Calculated properties

PBEsol run on Cu2HgSiSeTe3 in #8 finished: cell volume per atom = 26.0 A^3/atom
MACE-MPA-0 (machine-learned potential) run on V3Al2C2N3 in #160, (10-10) plane strained biaxially by -3% finished: cell volume per atom = 8.6 A^3/atom